Calculated properties

When LiNaS2Zn in P3m1, trigonal is calculated with HSE06 hybrid DFT, the volume per atom is 18 Å3/atom.

When MnN3Sr3 in P6_3/m, hexagonal (-1% biaxial strain in the (0001) plane) is calculated with HSE06 hybrid DFT, the calculated band gap is 0.0 eV.

When Al2CoPt in P2_1, monoclinic (+1.5% uniaxial strain along [100]) is calculated with DFT-LDA, the magnetization M is 0.0 μB per atom.

When TaCu2Al5 in I4/mmm is calculated with HSE06 hybrid DFT (remark: without LO-TO splitting), the highest phonon wavenumber at q = 0 (without LO–TO splitting) is 354 1/cm.